Simulation summary

r2SCAN on HSE06 geometries run on HfZrO4 (Pc), Co_Hf, polar orthorhombic phase, Hf and Zr in alternate (001) planes, charge 0, spin 5/2, about C1 symmetry, nucleus: O with 1 Co at 2.09 Å, 1 Hf at 2.10 Å and 2 Zr at 2.12 to 2.23 Å, 2.09 Å from the atom with the most spin (remark: a lower, rearranged state exists; in a test radical the isotropic part was over 25% off the all-electron value) finished: a_iso(¹⁷O) = -10.8 MHz, A_dip(¹⁷O) (A∥ = A_iso + 2A_dip) = -4.21 MHz